Within OFR2, S_O (next to 4 Eu) in pyrochlore Hf2Eu2O7 (sublattice concentration 1/28) is found to have a mean density of states in a window of roughly ±0.4 eV centred on E_F of 0.486 states/eV per atom, a spin polarization ratio near the Fermi energy of 99.07 %, a cell spin magnetic moment of 48 μB and a maximum local spin moment of 5.874 μB.
Cu_Pd in InNiPdMg (space group F-43m) (Cu doping level: 25%) was studied in BLYP, where its mean density of states in a window of roughly ±0.4 eV centred on E_F equals 0.501 states/eV per atom.
O substituting for N (site 3 of 6) in Ta3Nb4CN6 (space group I4mm) (8.33% O) was studied in HSE12, where its mean density of states in a window of roughly ±0.4 eV centred on E_F equals 0.276 states/eV per atom.
Rh6ScAs4 (space group P-6m2) was studied in r2SCAN+rVV10, where its mean density of states in a window of roughly ±0.4 eV centred on E_F equals 0.507 states/eV per atom.
Neutral v_Lu (8-fold site) in Lu5Si3 (space group P6_3/mcm) (calculated in a cell of 32 atoms) was studied in r2SCAN+D3(BJ)+SOC, where its mean density of states in a window of roughly ±0.4 eV centred on E_F equals 0.426 states/eV per atom.
Neutral v_Ge (site 2 of 4) in Sn7Ge4Si (space group P3m1) (calculated in a cell of 36 atoms) was studied in DFT-HSE06, where its mean density of states in a window of roughly ±0.4 eV centred on E_F equals 0.184 states/eV per atom.
Within DFT-PBEsol, neutral K_i in WAs2 (space group C2/m) (calculated in a cell of 36 atoms) is found to have a mean density of states in a window of roughly ±0.4 eV centred on E_F of 0.417 states/eV per atom.
TaNbC2 (space group R3m) was studied in DFT (LDA), where its mean density of states in a window of roughly ±0.4 eV centred on E_F equals 0.347 states/eV per atom.
Within vdW-DF2, Pd_Ag in Al2Ag3Sr (space group P6/mmm) (sublattice concentration 1/18) is found to have a mean density of states in a window of roughly ±0.4 eV centred on E_F of 0.493 states/eV per atom.
A neutral Cu vacancy (site 1 of 2) in YCuAl2 (space group C2/m) (36-atom cell) was studied in DFT-r2SCAN, where its mean density of states in a window of roughly ±0.4 eV centred on E_F equals 0.496 states/eV per atom.
Within DFT-PBEsol, Ge_Si in ZnPt2Si2 (space group C2/m) (Ge doping level: 12.5%) is found to have a mean density of states in a window of roughly ±0.4 eV centred on E_F of 0.279 states/eV per atom.
Au2As4OF23 (space group P1) was studied in rVV10, where its mean density of states in a window of roughly ±0.4 eV centred on E_F equals 0.105 states/eV per atom.
Within HSE12s, antiperovskite Cu3PdN (remark: doubtful: the k-points may have missed a band edge, or a crossing of bands) is found to have a mean density of states in a window of roughly ±0.4 eV centred on E_F of 0.046 states/eV per atom.
Neutral Ir_Ga (site 1 of 2) in AlGa3Ir4 (space group P4/mmm) (calculated in a cell of 32 atoms) was studied in DFT-PBEsol, where its mean density of states in a window of roughly ±0.4 eV centred on E_F equals 0.357 states/eV per atom.
Within mBEEF, ScW2Al4 (space group I4/mmm) is found to have a mean density of states in a window of roughly ±0.4 eV centred on E_F of 0.443 states/eV per atom.
N_C (next to 4 Sn) in SnSi3C (space group Imm2) (sublattice concentration 1/10) was studied in DFT-HSE06, where its mean density of states in a window of roughly ±0.4 eV centred on E_F equals 0.111 states/eV per atom.